Simulation summary

At the HSE06+D3(BJ)//r²SCAN+rVV10 level, a single S adatom on bare InAs(110) (remark: not checked against measurements) shows an adsorption energy from the free atom (negative if bound) of -3.141 eV.
According to HSE06+D3(BJ)//r²SCAN+rVV10, a single Pd adatom on the uncovered wurtzite ZnO(10-10) surface (remark: the same calculation in r2SCAN+rVV10 missed its lab check on metal adatoms) has an adsorption energy from the free atom (negative if bound) of -1.755 eV.
According to r²SCAN+rVV10, an adsorbed Co monomer on a pseudomorphic Ti double layer on Ta(110) (remark: this method missed its lab check on metal adatoms; functionals disagree on its spin; the added element's arrangement is assumed) has an adsorption energy from the free atom (negative if bound) of -4.446 eV.
At the RPBE level, a single cobalt adatom on Cu(111) whose surface layer is a quarter Pt (remark: the same calculation in r2SCAN+rVV10 missed its lab check on metal adatoms; the added element's arrangement is assumed) shows an adsorption energy from the free atom (negative if bound) of -2.459 eV.
According to r²SCAN+rVV10, a single B atom adsorbed on Mo(211) (remark: not checked against measurements; the slab's magnetism may be an artefact) has an adsorption energy from the free atom (negative if bound) of -6.427 eV.
According to GGA-PBEsol, one Co atom adsorbed on the Rh(111) slab with an applied equibiaxial tensile strain of 3% (remark: the same calculation in r2SCAN+rVV10 missed its lab check on metal adatoms) has an adsorption energy from the free atom (negative if bound) of -4.614 eV.
At the GGA-PBEsol level, a single In atom adsorbed on W(211) (remark: the same calculation in r2SCAN+rVV10 missed its lab check on metal adatoms) shows an adsorption energy from the free atom (negative if bound) of -4.019 eV.
At the r²SCAN+rVV10 level, a single O adatom on clean NiAl(110) (remark: not checked against measurements) shows an adsorption energy from the free atom (negative if bound) of -6.116 eV.
According to RPBE, a single Ir atom adsorbed on Mg(0001) (remark: the same calculation in r2SCAN+rVV10 missed its lab check on metal adatoms; the adatom is metastable, as it's lower once it enters or rearranges the surface) has an adsorption energy from the free atom (negative if bound) of -4.896 eV.
At the rev-vdW-DF2 level, a single V adatom on bare RuAl(110) (remark: the same calculation in r2SCAN+rVV10 missed its lab check on metal adatoms; functionals disagree on its spin) shows an adsorption energy from the free atom (negative if bound) of -5.295 eV.
At the RPBE level, a single Co adatom on one layer of pseudomorphic Rh on Ir(111) (remark: the same calculation in r2SCAN+rVV10 missed its lab check on metal adatoms; the added element's arrangement is assumed) shows an adsorption energy from the free atom (negative if bound) of -3.183 eV.
According to GGA-PBEsol, one Mn atom adsorbed on the Ti(0001) slab with an applied equibiaxial tensile strain of 3% (remark: the same calculation in r2SCAN+rVV10 missed its lab check on metal adatoms; functionals disagree on its spin) has an adsorption energy from the free atom (negative if bound) of -3.652 eV.
According to HSE06+D3(BJ)//r²SCAN+rVV10, a single Ta adatom on clean MgO(100) (remark: the same calculation in r2SCAN+rVV10 missed its lab check on metal adatoms; functionals disagree on its spin) has an adsorption energy from the free atom (negative if bound) of -2.092 eV.
At the GGA-PBEsol level, a single Mn atom adsorbed on Al(110) (remark: the same calculation in r2SCAN+rVV10 missed its lab check on metal adatoms; the adatom is metastable, as it's lower once it enters or rearranges the surface) shows an adsorption energy from the free atom (negative if bound) of -3.688 eV.
At the RPBE level, Sn/β-Mo2N(001) (single adatom, clean surface) (remark: the same calculation in r2SCAN+rVV10 missed its lab check on metal adatoms) shows an adsorption energy from the free atom (negative if bound) of -3.516 eV.
According to r²SCAN+rVV10, the Ru adatom on single-layer 1T-PtS2 (remark: this method missed its lab check on metal adatoms; a lower site may have been missed; the adatom is metastable, as it's lower once it enters or rearranges the surface; functionals disagree on its spin) has an adsorption energy from the free atom (negative if bound) of -3.292 eV.
At the GGA-PBEsol level, Ta/β-Si3N4(0001) (single adatom, clean surface) (remark: the same calculation in r2SCAN+rVV10 missed its lab check on metal adatoms; the surface is metastable, as it has a lower form) shows an adsorption energy from the free atom (negative if bound) of -9.403 eV.
According to r²SCAN+rVV10, a single Fe adatom on monolayer 1T-ZrS2 (remark: this method missed its lab check on metal adatoms) has an adsorption energy from the free atom (negative if bound) of -3.976 eV.
According to r²SCAN+rVV10, a single In adatom on clean TiC(100) (remark: this method missed its lab check on metal adatoms) has an adsorption energy from the free atom (negative if bound) of -2.315 eV.
At the r²SCAN+rVV10 level, a single W adatom on monolayer h-BN under 1.5% of biaxial tension (remark: this method missed its lab check on metal adatoms; functionals disagree on its spin) shows an adsorption energy from the free atom (negative if bound) of -0.363 eV.
According to RPBE, an isolated Zr atom on pristine W2N(001) (tetragonal, prototype β-Mo2N) (remark: the same calculation in r2SCAN+rVV10 missed its lab check on metal adatoms; the surface is metastable, as it has a lower form) has an adsorption energy from the free atom (negative if bound) of -5.398 eV.
According to r²SCAN+rVV10, a single V atom adsorbed on Pt(111) (remark: this method missed its lab check on metal adatoms; the program warned about an electronic state; functionals disagree on its spin) has an adsorption energy from the free atom (negative if bound) of -5.102 eV.
According to rev-vdW-DF2, the Na adatom on single-layer 1T-SnS2 (remark: the same calculation in r2SCAN+rVV10 missed its lab check on metal adatoms) has an adsorption energy from the free atom (negative if bound) of -2.450 eV.
At the GGA-PBEsol level, a single Ti adatom on clean GaAs(110) (remark: the same calculation in r2SCAN+rVV10 missed its lab check on metal adatoms; the adatom is metastable, as it's lower once it enters or rearranges the surface; it lies within the top layers, so is no ordinary adatom; functionals disagree on its spin) shows an adsorption energy from the free atom (negative if bound) of -4.666 eV.
At the HSE06+D3(BJ)//r²SCAN+rVV10 level, a single indium atom supported on bare m-ZrO2(-111) (remark: the same calculation in r2SCAN+rVV10 missed its lab check on metal adatoms) shows an adsorption energy from the free atom (negative if bound) of -1.489 eV.